| Formula | Space group | Case | Theory | Remark | Result |
|---|---|---|---|---|---|
| langasite-type La₃Ga₅SnO₁₄ | - | vacant O site, Wyckoff site 6g, x = 0.08, y = 0.23, z = 0.76, growth conditions minimizing the defect's E_form | r2SCAN with HSE06 band edges | further charges may be stable; By its imaginary polar vibration the perfect crystal would distort at 0 K, and these numbers are for the undistorted form | defect formation enthalpy with the Fermi energy at midgap 0.72 eV |
| wurtzite ZnO | P63mc | Al on Zn's site next to In on Zn's site | HSE | shallow levels aren't counted | equilibrium charge state over the whole gap 2 e |